Calculated properties

## Cu3Au-type Pt3Sc(221)
GGA-PBEsol results
electron work function: 4.6 eV

## hexagonal N2SiZr3(10-10) (P63/mmc, hexagonal)
r²SCAN results
electron work function: 3.0 eV

## Cr3Si-type Mo3Sn(100)
r²SCAN results
electron work function: 4.3 eV

## rhombohedral Al2C2NTi5(01-12) (R-3m, rhombohedral)
r²SCAN results
electron work function: 4.0 eV

## Hf4GaP (P4/mcc), (201) surface
r2SCAN+rVV10 results
electron work function: 3.8 eV

## Dy3Co3Cu (Cmcm), (010) surface
r²SCAN results
electron work function: 3.3 eV

## Heusler Au2InZr(110) (Fm-3m, cubic)
GGA-PBEsol results
electron work function: 4.6 eV

## Fe8Co2Ga (C2/m), (010) surface
r²SCAN results
electron work function: 3.8 eV

## HfVGe (I4/mmm), (001) surface
GGA-PBEsol results
electron work function: 3.2 eV

## tetragonal Be3Pt5(104) (P4/mmm, tetragonal)
r²SCAN results
electron work function: 5.4 eV

## tetragonal MgPd(110) (P4/mmm, tetragonal)
r²SCAN results
electron work function: 4.0 eV

## CInNb2 MAX phase(10-10)
r²SCAN results
electron work function: 4.0 eV